Calculated properties

RPBE//rev-vdW-DF2 run on reaction Mo(PhEt)* → Mo* + PhEt* on Mo(110) precovered with 8.0 O per nm², 1.12 nm² cell, PhEt: ethylbenzene (remark: the layer rearranges into a higher form than its reference, and a lower one may exist; only an estimate, as no saddle converged) finished: reverse barrier referenced to the products adsorbed separately = 0.36 eV
transition-state theory on rev-vdW-DF2//r2SCAN+rVV10 run on amorphous Al2O3 with 7.2×10¹⁴ OH/cm², reaction O-H* + Mo(NtBu)2(NMe2)2 → O-Mo(NtBu)2(NMe2)* + HNMe2 (Mo(NtBu)2(NMe2)2 = bis(tert-butylimido)bis(dimethylamido)molybdenum) at a full inhibitor layer of butylphosphonic acid (bound by BuPO3H2 + OH* → PC4H10O3* + H2O; 5.4 per nm²), less one molecule per cell,, 1.11 nm² cell, gas at 10 Pa (remark: not checked against measurements; crowded by its periodic images; from a constrained structure, not a true saddle; one patch of a glass that a learned potential made; the reference layer relaxed to a lower form; the slab has a lower form; with estimated vibrations) finished: log k (base 10, k in s⁻¹) for the surface reaction from the adsorbed state at 250 °C = -76.3
ωB97M-V without VV10//ωB97X-D3(BJ) run on gaseous ZrF2(NMe2)2, name: bis(dimethylamido)difluorozirconium finished: μ_tot = 2.97 D
scalar-relativistic r2SCAN run on isolated neutral C–Os diatomic system, lowest electronic state found, positive if the Os end is positive finished: permanent dipole moment (PDM) at R = 1.1 Å = 0.21 D, permanent dipole moment (PDM) at R = 1.2 Å = 0.93 D, permanent dipole moment (PDM) at R = 1.3 Å = 1.57 D, permanent dipole moment (PDM) at R = 1.4 Å = 2.09 D, permanent dipole moment (PDM) at R = 1.5 Å = 2.50 D
r2SCAN run on near-interface oxygen vacancy in a-Al2O3/a-In3GaZn2O8, 2.0 Å into the amorphous Al2O3 from interface 1, at a site bonded to 2 Al + 1 In (remark: one site in one model; one charge is only metastable; includes a wider rearrangement of the stack; not converged with the cell's size; the same calculation in HSE06 missed its lab check) finished: ε(+1/0) − E_VBM, a-In3GaZn2O8 = 1.39 eV
RPBE run on MgNi2Sn in No. 225 finished: lattice parameter a = 6.243 Å; vs observed: a = 6.109 Å (Cu2AlMn type (L21))
ωB97M-V//ωB97X-D3(BJ) run on gaseous Ir(NMe2)2⁺, cation of: bis(dimethylamido)iridium (remark: a ground state's spin is unsure) finished: ground-state spin multiplicity (2S + 1) = 3
r2SCAN on HSE06 geometries run on GaInO4Zn in No. 10, Zn vacancy (V(Zn)), Ga and Zn ordered in rows, charge -1, spin 1/2, about Cs symmetry, nucleus: O with 2 Ga at 1.84 Å and 1 Zn at 2.16 Å, 3.06 Å from the atom with the most spin (remark: this charge is never the stable one) finished: electric quadrupole interaction constant eQV_zz/h of O-17 = -4.22 MHz, integrated spin magnetization in the atom's Voronoi volume = 0.072 electrons